{"formula": "film of rhombohedral MoS₂(0001) on cubic Cu₃VS₄(110)", "xc": "r2SCAN+rVV10 with HSE06 band edges", "Ev(MoS₂) - Ev(Cu₃VS₄) [eV]": -0.414, "Ec(MoS₂) - Ec(Cu₃VS₄) [eV]": -1.01}
{"formula": "film of hexagonal MoS₂(0001) on tetragonal CuGaSe₂(101)", "xc": "r2SCAN+rVV10 with HSE06 band edges", "Ev(MoS₂) - Ev(CuGaSe₂) [eV]": -0.462, "Ec(MoS₂) - Ec(CuGaSe₂) [eV]": -0.379}
{"formula": "film of orthorhombic SiS₂(110) on cubic SrTiO₃(100), fit 2", "xc": "r2SCAN+rVV10 with HSE06 band edges", "Ev(SiS₂) - Ev(SrTiO₃) [eV]": -0.728, "Ec(SiS₂) - Ec(SrTiO₃) [eV]": -0.188}
{"formula": "film of rhombohedral KPrO₂(101̄4) on tetragonal WO₃(001)", "xc": "r2SCAN+rVV10 with HSE06 band edges", "remark": "4f levels left out", "Ev(KPrO₂) - Ev(WO₃) [eV]": 1.07, "Ec(KPrO₂) - Ec(WO₃) [eV]": 4.43}
{"formula": "film of orthorhombic YAlO₃(001) on cubic LaAlO₃(110)", "xc": "r2SCAN+rVV10 with HSE06 band edges", "Ev(YAlO₃) - Ev(LaAlO₃) [eV]": -0.0622, "Ec(YAlO₃) - Ec(LaAlO₃) [eV]": 2.42}
{"formula": "film of PbFCl-type LaSF(001) on rhombohedral RbLaSe₂(101̄4)", "xc": "r2SCAN+rVV10 with HSE06 band edges", "Ev(LaSF) - Ev(RbLaSe₂) [eV]": -1.34, "Ec(LaSF) - Ec(RbLaSe₂) [eV]": -1.85}
{"formula": "film of cubic GaN(110) on orthorhombic SrCaSi(100)", "xc": "r2SCAN+rVV10 with HSE06 band edges", "Ev(GaN) - Ev(SrCaSi) [eV]": -1.74, "Ec(GaN) - Ec(SrCaSi) [eV]": 0.419}
{"formula": "P6322 SrTa4O11(10-12) on Fm-3m GeTe(110)", "xc": "r2SCAN+rVV10 with HSE06 band edges", "Ev(SrTa₄O₁₁) - Ev(GeTe) [eV]": -4.14, "Ec(SrTa₄O₁₁) - Ec(GeTe) [eV]": 0.495}
{"formula": "film of tetragonal Cu₂ZnSnSe₄(100) on cubic BeSe(100)", "xc": "r2SCAN+rVV10 with HSE06 band edges", "Ev(Cu₂ZnSnSe₄) - Ev(BeSe) [eV]": 0.538, "Ec(Cu₂ZnSnSe₄) - Ec(BeSe) [eV]": -2.03}
{"formula": "film of cubic GeTe(100) on cubic Hg₃S₂Cl₂(100)", "xc": "r2SCAN+rVV10 with HSE06 band edges", "Ev(GeTe) - Ev(Hg₃S₂Cl₂) [eV]": 2.34, "Ec(GeTe) - Ec(Hg₃S₂Cl₂) [eV]": -0.454}
{"formula": "P63/mmc InSe(0001) on P63/mmc Al5C3N(0001)", "xc": "r2SCAN+rVV10 with HSE06 band edges", "Ev(InSe) - Ev(Al₅C₃N) [eV]": -0.681, "Ec(InSe) - Ec(Al₅C₃N) [eV]": -1.86}
{"formula": "Pm-3m TlCl(100) on I4/mmm Bi2O2Te(112)", "xc": "r2SCAN+rVV10 with HSE06 band edges", "Ev(TlCl) - Ev(Bi₂O₂Te) [eV]": -0.792, "Ec(TlCl) - Ec(Bi₂O₂Te) [eV]": 1.27}